compound & space group & method & CBM effective mass [m_e] \\
\hline
rhombohedral Mg$_{2}$GeZn$_{2}$O$_{5}$ & R3m, rhombohedral & PW91 & 0.27 \\